HfZrO4 (P21), interstitial P, an ordered alloy by HSE (remark: the guest may have taken a host atom's site) => minimum P–Hf interatomic distance in charge state -3 2.38 angstrom
HfO2 (Pca21), P substituting for O, on the 4a site with 3 Hf + 1 O neighbours at a mean 2.21 Å by r²SCAN => minimum P–Hf interatomic distance in charge state 0 2.37 angstrom, phosphorus displacement from the lattice site in the 0 charge state 0.44 angstrom, minimum P–Hf interatomic distance in charge state -1 2.36 angstrom, phosphorus displacement from the lattice site in the -1 charge state 0.55 angstrom